{"formula": "BaSrRhH5 (barium strontium rhodium hydride)", "sg": "Imm2, no. 44", "case": "-2.4% [100] uniaxial strain", "xc": "SevenNet-l3i5 (machine-learned potential)", "volume [Å³ per atom]": 15.0}
{"formula": "chalcopyrite ZnSnSb2", "xc": "r2SCAN meta-GGA", "volume [Å³ per atom]": 31.5}